aqueous acid attack by H₃O⁺ on cluster-modeled SiCN (Si(NH₂)₃-NHSi(CH₃)₃) with hydrolytic Si-N bond rupture, 3 further explicit waters, etchant at 1 mol/L, associative path by ωB97M-V/SMD//B3LYP-D4 (remark: this method missed its lab check) => Gibbs energy of the reactant complex relative to the separated reactants (25 °C) -27.6 kJ/mol, Gibbs energy of the first transition state relative to the separated reactants (Si-O forms, 25 °C) -13.7 kJ/mol, Gibbs energy of the first intermediate relative to the separated reactants (adduct, 25 °C) -15.6 kJ/mol, Gibbs energy of the second transition state relative to the separated reactants (H transfer, 25 °C) -2.2 kJ/mol, Gibbs energy of the second intermediate relative to the separated reactants (adduct, 25 °C) -4.4 kJ/mol, Gibbs energy of the third transition state relative to the separated reactants (2 H transfers, 25 °C) -2.4 kJ/mol
180° domain wall parallel to (213̄0) in CuI (wurtzite, P6_3mc), an IDB* with a kink every 2½ cells, whose step moves those kinks, at +3% biaxial strain across the polar axis by DFT (r2SCAN) (remark: not checked against measurements) => wall energy 43.5 mJ/m², barrier for the whole wall to move one step 32.2 mJ/m², change in polarization across the wall 48.7 μC/cm²
Ge dangling bond back-bonded to three Ge atoms near the HfO₂/Ge(001) interface, 0.6 Å into the Ge from interface 2, the lower (001) face of Ge against HfO2 by hybrid DFT (HSE06) (remark: one site in one model; one charge is only metastable; this method failed its lab check on Si and SiC) => vertical level above valence band of Ge (charge +1 to 0) 0.14 eV, relaxation energy after the vertical transition (charge +1 to 0) 0.42 eV, mass-weighted displacement ΔQ between the charge states (+1/0) 5.0 amu^½ Å
InGaZnO4 (R3m) with Zr on 4% of the Ga sites (4.9×10²⁰ cm⁻³), crystal with Ga and Zn in separate layers, periodic array of neutral dopants, at the undoped r2SCAN lattice, no spin-orbit coupling by TASK on r²SCAN geometries (remark: the same calculation in HSE06 missed its lab check) => rise of the absorption edge (undoped host with as many electrons in rigid bands) 0.721 eV, optical effective mass (undoped host with as many electrons in rigid bands) 0.369 m_e, unscreened plasma energy (undoped host with as many electrons in rigid bands) 1.35 eV
single Co atom on unsupported 1H-phase WSe₂ monolayer with one substitutional O at an upper-face Se site by rev-vdW-DF2 on r²SCAN+rVV10 geometries (remark: not checked against measurements; assumes that the spin changes freely) => barrier to pass through the sheet from where it lands (from above) 1.16 eV, barrier to pass through the sheet from where it lands (from below) 1.55 eV, barrier to pass through the sheet from its deepest site 1.69 eV
freestanding (100)-oriented ZrO₂ thin film 6 cation layers thick, cut from the ferroelectric orthorhombic Pca2_1 phase, polar axis c, 1×2 cell, bare, doped with 1 Sr for Zr and 1 O vacancy per 51 Å² cell, dopants in the second cation layer by r²SCAN+rVV10 (remark: this method missed its lab check; includes a move of the O vacancy to the surface; the doped film is only metastable with the dopants in the middle) => segregation energy from the film's middle (negative if favorable) -0.649 eV per Sr
adsorbed WOCl₄ on a fluorinated α-Al₂O₃ (0001) surface carrying 15.3 bridging F atoms per nm², coverage 0.73 per nm², intact by r²SCAN+rVV10 => shortest nonbonded distance from adsorbate W to surface F 3.64 Å, largest change in W-Cl bond length on adsorption 0.006 Å, largest change in W-O bond length on adsorption -0.001 Å
gas-phase bond fission of AsOBr₂ yielding AsBr₂ + O by ωB97M-V//ωB97X-D3(BJ) (remark: not checked against measurements) => bond dissociation energy at 0 K 3.26 eV
wurtzite Al0.67Sc0.33N with Y on 8.33% of the cation sites, (0001) film at +1% biaxial strain, one quasi-random Al28Sc16Y4N48 cell, single domain by DFT (LDA) (remark: not checked against measurements) => piezoelectric constant e33 3.36 C/m², piezoelectric constant e31 -0.85 C/m², piezoelectric constant e15 -0.22 C/m², piezoelectric constant e31,f of a clamped film -3.89 C/m²
m-HfO₂, Hf-site Cu (CuHf), charge -2, spin 1/2, about C1 symmetry, nucleus: Hf with 7 O at 2.01 to 2.27 Å, 3.6 Å from the atom with the most spin by hybrid DFT (HSE06) (remark: hardly checked against measurements for such a metal; the isotropic part lacks core polarization) => isotropic ¹⁷⁷Hf hyperfine coupling a 7.53 MHz, axial ¹⁷⁷Hf hyperfine coupling b (A∥ = a + 2b) 0.56 MHz
dissociation step *Rh(CH₂CHCH)(CO)₂ → *Rh(CO)₂ + *CH₂CHCH on O/Rh(111) with 9.9 O atoms per nm² already on the surface, 1.01 nm² cell by harmonic transition-state theory on RPBE//rev-vdW-DF2 (remark: the layer rearranges into a higher form than its reference, and a lower one may exist; the search may have missed a lower arrangement of the layer) => log10 of the forward rate constant in s⁻¹ (200 °C) 0.6, log10 of the forward rate constant in s⁻¹ (300 °C) 3.0, log10 of the forward rate constant in s⁻¹ (400 °C) 4.7, log10 of the backward rate constant in s⁻¹ (300 °C, per site at unit coverages) 0.4
Mo in Im3̄m, freestanding [100]-oriented nanowire, 1.26 nm in diameter,, 25 atoms per repeat, 300 K, current along the wire by DFT (r2SCAN) (remark: not checked against measurements) => ballistic conductance 21.8 G₀, ballistic conductance per cross-sectional area 1.36 ×10¹⁵ S/m², ratio to the bulk's ballistic conductance per area 1.11, ratio to the bulk's conductivity (at the same constant relaxation time) 0.758
bare Cu(111), reaction Zr(NMe2)4 → Zr(NMe2)3* + NMe2* (Zr(NMe2)4 = tetrakis(dimethylamido)zirconium) at a full inhibitor layer of acetylacetone (enol) (bound by Hacac → C5H7O2* + ½ H2; 2.7 per nm²), less one molecule per cell,, 1.48 nm² cell, gas at 10 Pa by transition-state theory on optB88-vdW//r²SCAN+rVV10 (remark: not checked against measurements; the inhibitors move aside, over an unknown barrier; with estimated vibrations) => log10 of the rate constant of the reaction from the adsorbed state in s⁻¹ (250 °C) 7.9
the gas-phase dissociative electron attachment e⁻ + SrF → Sr + F⁻ by r²SCAN-D4//ωB97X-D3(BJ) (remark: not checked against measurements) => thermochemical threshold energy at 0 K 2.58 eV
V + Hf system (two neutral atoms in free space), lowest electronic state found, relative to the separate atoms by scalar-relativistic ωB97M-V (remark: not checked against measurements) => interaction energy (0.3 Å apart) 9237.2 eV, interaction energy (0.35 Å apart) 6144.8 eV, interaction energy (0.4 Å apart) 4177.7 eV, interaction energy (0.45 Å apart) 2899.6 eV, interaction energy (0.5 Å apart) 2065.0 eV, interaction energy (0.6 Å apart) 1117.0 eV
bare W(110), reaction Mo(PhEt)2 → C16H19Mo* + H* (by C-H scission; Mo(PhEt)2 = bis(ethylbenzene)molybdenum) at a full inhibitor layer of (dimethylamino)trimethylsilane (bound by SiMe3(NMe2) → SiC5H14N* + ½ H2; 2.0 per nm²), less one molecule per cell,, 1.48 nm² cell by rev-vdW-DF2//r²SCAN+rVV10 (remark: not checked against measurements) => activation barrier (from the adsorbed state) 0.06 eV
Fe + Re system (two neutral atoms in free space), lowest electronic state found, classical scattering by the repulsive part of the potential, Fe striking Re at rest, by laboratory energy by scalar-relativistic r²SCAN (remark: not checked against measurements) => nuclear stopping cross section (at 130 eV) 179 eV Å², nuclear stopping cross section (at 390 eV) 360 eV Å², nuclear stopping cross section (at 1300 eV) 711 eV Å², nuclear stopping cross section (at 3900 eV) 1190 eV Å²
beta-Si₃N₄, Si-site Y (YSi), charge 0, spin 1/2, about Cs symmetry, nucleus: Si with 4 N at 1.71 to 1.75 Å, 1.73 Å from the atom with the most spin by PBEsol on HSE06 geometries => net spin on the atom (in its Voronoi cell) 0.000 electrons
complexation of aqueous [Mo(OH)₄(H₂O)₂] by HF to form [MoF(OH)₃(H₂O)₂] with loss of H₂O by r²SCAN-D4/SMD//B3LYP-D4 with no outer waters (remark: not checked against measurements, and ωB97M-V/SMD's mean absolute error on binding constants is 8.1 log units) => log10 of the equilibrium constant at 25 °C 8.9
vacancy-compensated Lu-doped Pca2₁ ZrO₂, Lu on 12.5% of cation sites and vacancies on 3.12% of O sites, stress-free, one quasi-random Zr28Lu4O62 cell, uniform polarization reversal through the tetragonal structure by r²SCAN+rVV10 (remark: not checked against measurements) => energy of the reversed state relative to the start, with the dopants left in place 0.9 meV per formula unit, spontaneous polarization (half the charge switched along c) 36.9 μC/cm²
(0001) slab in vacuum with 6 cation layers cleaved from bulk wurtzite AlN (space group P6_3mc), 2×2 cell, with 2 × (Cl⁻ added on the positive face and H⁺ added on the negative face) per 33 Å² cell by r²SCAN on r²SCAN+rVV10 geometries (remark: not checked against measurements; includes the effect of the field from its faces' net charge) => excess energy per surface area (mean of both faces, relative to the crystal and free HCl at 0 K) 0.921 J/m², energy relative to the bulk wurtzite (P63mc) phase and free HCl at 0 K 159.7 meV per cation, energy change from the bare film (per pair of charges put on the faces, taking up HCl, negative if favorable) -6.052 eV
the reaction C2H4* → 2 CH2* on Si-terminated TaSi2(10-12) by optB88-vdW//rev-vdW-DF2 (remark: not checked against measurements; the surface itself rearranges) => reaction energy (each species adsorbed separately) -0.30 eV
the reaction CH3N* → CH2N* + H* on Al-terminated Al3Ti(110) by rev-vdW-DF2 (remark: not checked against measurements) => reaction energy (each species adsorbed separately) 0.53 eV
GaAs, Ga-site Ni (NiGa), charge -1, 2 unpaired electrons, no free-carrier scattering, 1e20 defects/cm³ by r²SCAN + T-matrix and Boltzmann transport (remark: this method missed its lab check on dopants that give free carriers; the defect's scattering is probably a little low; leaves out scattering by the defect's spin or reorientation) => lattice thermal conductivity at 300 K (with only the defect's force-constant change) 21.5 W/(m K)